Task: estimate the r2SCAN+rVV10 result for URh2Rb2Se6 (space group C2/m, No. 12).
Answer: max. atomic-sphere spin moment ms 1.86 μ_B

Q: What does r2SCAN+U give for PuFr2I6 (space group Fm-3m, No. 225)?
A: The max. atomic-sphere spin moment ms is 4.35 μ_B.

Q: What does r2SCAN+rVV10 give for PuAuBr6 (space group C2/m, No. 12)?
A: The max. atomic-sphere spin moment ms is 4.05 μ_B.

Q: What does r2SCAN+U give for Fe2GdBaO5 (space group Pmma, No. 51)?
A: The max. atomic-sphere spin moment ms is 6.89 μ_B and the energy of the most stable non-altermagnetic spin configuration with respect to the most stable altermagnetic one is -71 meV per magnetic atom.

Q: What does DFT-r2SCAN give for TiCdGdSbO7 (space group Imma, No. 74)?
A: The max. atomic-sphere spin moment ms is 6.84 μ_B, the mean spin splitting ⟨ΔEs⟩ of the filled bands (topmost 1 eV) is 0.019 eV, the avg. spin splitting (CBM to CBM + 1 eV) is 0.006 eV and the energy of the most stable non-altermagnetic spin configuration with respect to the most stable altermagnetic one is 0.0 meV per magnetic atom.

Task: estimate the DFT-r2SCAN result for CrPd5S (space group P4/mmm).
Answer: max. atomic-sphere spin moment ms 3.55 μ_B

Q: What does DFT-r2SCAN give for MnHf2 (space group P-3m1, No. 164)?
A: The max. atomic-sphere spin moment ms is 3.50 μ_B.

Task: estimate the DFT-r2SCAN result for AlMnCr (space group P3m1, No. 156).
Answer: max. atomic-sphere spin moment ms 3.39 μ_B